Computed values

When the Ti_Al–Ga_Al complex in wurtzite AlN (No. 186) (charge 0, spin 1/2, about C1 symmetry, nucleus: Ti with 4 N at 1.96 to 2.05 Å, part of the defect and with the most spin) is calculated with HSE06 hybrid DFT (remark: transition-metal guests' couplings missed their lab check; much of the isotropic part may be the PAW potential's error; the orbital term is left out, and may be large), the ⁴⁷Ti Fermi contact term a_iso is 36.7 MHz.

We ran PBEsol on HSE06 geometries on Hg_Ti in rutile TiO2 (charge -1, spin 1/2, about Ci symmetry, nucleus: Ti with 6 O at 1.91 to 1.99 Å, 3.56 Å from the atom with the most spin, mean of 2 alike) (remark: this charge is never the stable one) and found that its ⁴⁷Ti Fermi contact term a_iso is 0.06 MHz, its dipolar hyperfine constant T for ⁴⁷Ti (A∥ = a_iso + 2T) is -0.32 MHz, its nuclear quadrupole coupling constant CQ of ⁴⁷Ti is -12.2 MHz and its net spin within the atom's Voronoi cell is 0.005 electrons.